First-principles data

Cl5 K2 N1 O1 Ru1 (Pnma, #62) by r2SCAN shifted to the HSE06 gap -> refractive index at long wavelengths 1.87, electronic permittivity 3.51, refractive index at 589 nm 1.94, birefringence at long wavelengths 0.140, birefringence at 589 nm 0.168, Abbe number 18 [experiment: refractive index 1.745 (least principal value)]
SrGa3Sn (Imm2) by DFT-r2SCAN -> volume 24 Å³/atom